First-principles data

| crystal | space group | case | method | remark | result |
|---|---|---|---|---|---|
| corundum-type Ga2O3 | - | substitutional Mg on the Ga site (Mg_Ga), charge +1, no free-carrier scattering, averaged over directions | PBEsol (partly with r2SCAN force constants) + T-matrix and Boltzmann transport | the same calculation in r2SCAN missed its lab check on dopants that give free carriers; the defect's scattering is probably a little low | defect concentration n_d that lowers κ_L by 10% at 300 K 6.6e+19 per cm³; defect concentration n_d that lowers κ_L by 50% at 300 K 9.9e+20 per cm³ |
| zinc indium gallium oxide ZnInGaO4 | R3m | substitutional Mn on the Zn site (Mn_Zn), ordered model, charge +1, 4 unpaired electrons, no free-carrier scattering, averaged over directions | PBEsol (partly with r2SCAN force constants) + T-matrix and Boltzmann transport | the same calculation in r2SCAN missed its lab check on dopants that give free carriers; the defect's scattering is probably a little low; leaves out scattering by the defect's spin or reorientation; the real, disordered material conducts heat much less well | defect concentration n_d that lowers κ_L by 10% at 300 K 9.6e+19 per cm³ |